Task: estimate the GGA-PBEsol result for a neutral vacant Te site (Va$_\text{Te}$) (site 2 of 3) in BeHg$_6$Te$_7$ (R3) (28-atom supercell).
Answer: maximum host-atom displacement 0.992 Å

Task: estimate the HSE result for a neutral Cd interstitial in MgCd2HgTe4 (I-42m) (40-atom cell).
Answer: maximum host-atom displacement 0.210 Å

Task: estimate the r²SCAN result for the neutral Pd self-interstitial (Pd$_\text{i}$) in half-Heusler YbPdBi (24-atom supercell).
Answer: maximum host-atom displacement 0.065 Å

Q: What does r²SCAN give for a neutral interstitial H atom (H$_\text{i}$) in Pt$_3$Cu$_2$Al$_3$ (P4mm) (32-atom supercell)?
A: The maximum host-atom displacement is 0.115 Å.

Task: estimate the r²SCAN result for a neutral Sc interstitial in ScZr4Se8 (R-3m) (26-atom cell).
Answer: maximum host-atom displacement 0.081 Å

Q: What does r²SCAN give for a neutral In interstitial in CsInBr3 (R-3) (30-atom cell)?
A: The maximum host-atom displacement is 1.517 Å.

Task: estimate the r²SCAN result for a neutral interstitial H atom (H$_\text{i}$) in Al$_4$GeSiO$_{10}$ (Amm2) (48-atom supercell).
Answer: maximum host-atom displacement 0.272 Å

Q: What does r²SCAN give for a neutral interstitial C atom (C$_\text{i}$) in MgRh$_2$Al (Fm$\bar{3}$m) (32-atom supercell)?
A: The maximum host-atom displacement is 0.504 Å.

Task: estimate the r²SCAN result for the neutral O self-interstitial (O$_\text{i}$) in CaRuO$_4$ (I4$_1$) (24-atom supercell).
Answer: maximum host-atom displacement 0.713 Å

Task: estimate the r²SCAN result for a neutral interstitial N atom (N$_\text{i}$) in ZrFe$_{12}$ (Immm) (26-atom supercell).
Answer: maximum host-atom displacement 0.104 Å

Q: What does r²SCAN give for the neutral Cs self-interstitial (Cs$_\text{i}$) in Cs$_2$PdCuCl$_6$ (I4/mmm) (30-atom supercell)?
A: The maximum host-atom displacement is 0.656 Å.

Q: What does r²SCAN give for the neutral Ga self-interstitial (Ga$_\text{i}$) in In$_2$GaN$_3$ (C222$_1$) (24-atom supercell)?
A: The maximum host-atom displacement is 0.894 Å.

Task: estimate the r²SCAN result for neutral Mo on the Ta site (Mo$_\text{Ta}$) in Ta$_2$W$_3$Mo$_2$ (C2/m) (28-atom supercell).
Answer: maximum host-atom displacement 0.032 Å

Q: What does r²SCAN+D3(BJ) give for the neutral Zr self-interstitial (Zr$_\text{i}$) in ZrSnS$_3$Se (Pmn2$_1$) (24-atom supercell)?
A: The maximum host-atom displacement is 0.315 Å.

Q: What does r²SCAN give for neutral B on the Al site (B$_\text{Al}$) in AlBNP (Pmc2$_1$) (64-atom supercell)?
A: The maximum host-atom displacement is 0.266 Å.

Q: What does GGA-PBEsol give for the neutral Nb self-interstitial (Nb$_\text{i}$) in CaNb$_3$O$_8$ (Cm) (36-atom supercell)?
A: The maximum host-atom displacement is 0.865 Å.

Q: What does r²SCAN give for neutral Co on the Zr site (Co$_\text{Zr}$) (14-fold site) in Zr$_6$CoSn$_2$ (P$\bar{6}$2m) (27-atom supercell)?
A: The maximum host-atom displacement is 0.158 Å.

Q: What does r²SCAN give for the neutral Cu self-interstitial (Cu$_\text{i}$) in Cu$_2$InGaO$_4$ (P$\bar{3}$m1) (32-atom supercell)?
A: The maximum host-atom displacement is 0.354 Å.

Q: What does r²SCAN give for a neutral interstitial Li atom (Li$_\text{i}$) in BaOsTeO$_6$ (P312) (27-atom supercell)?
A: The maximum host-atom displacement is 0.200 Å.

Task: estimate the r²SCAN+rVV10 result for the neutral Se self-interstitial (Se$_\text{i}$) in Re$_2$SeTe$_3$ (P$\bar{1}$) (36-atom supercell).
Answer: maximum host-atom displacement 0.283 Å

Q: What does r²SCAN give for a neutral interstitial O atom (O$_\text{i}$) in Hf$_3$ZrCN$_3$ (Pm$\bar{3}$m) (32-atom supercell)?
A: The maximum host-atom displacement is 0.289 Å.

Q: What does r²SCAN give for a neutral interstitial H atom (H$_\text{i}$) in Nb$_5$Cr (Cmmm) (24-atom supercell)?
A: The maximum host-atom displacement is 0.057 Å.

Q: What does r²SCAN give for a neutral interstitial Cu atom (Cu$_\text{i}$) in TiSn$_3$S$_4$Se$_4$ (C2) (24-atom supercell)?
A: The maximum host-atom displacement is 0.158 Å.

Q: What does HSE give for a neutral interstitial He atom (He$_\text{i}$) in KInW$_2$O$_8$ (P$\bar{3}$m1) (36-atom supercell)?
A: The maximum host-atom displacement is 0.015 Å.